Computed values

O_i near the SiO₂/4H-SiC interface, polar (0001) and (000-1) faces, 2.0 Å into the amorphous SiO2 from interface 2, the C face, (000-1), of 4H-SiC against SiO2, bonded to 1 O + 1 Si at charge 0, bonded to 2 Si at charge -2
functional: DFT (r2SCAN)
remark: one site in one model; its rebonding leaves an atom further out short of a bond; not converged with the cell's size; its depth differs with its charge; the same calculation in HSE06 missed its lab check
effective U for charge state -1: 1.31 eV

V_N near the HfO₂/GaN(0001) interface, 0.9-Å depth in GaN relative to interface 2, (0001̄) (N-polar) GaN face adjoining HfO₂, bonded to 3 Ga plus 1 Hf atoms
functional: TASK
remark: one site in one model; the same calculation in HSE06 missed its lab check
effective U for charge state 0: -0.04 eV
effective U for charge state -1: 1.09 eV
effective U for charge state -2: -0.38 eV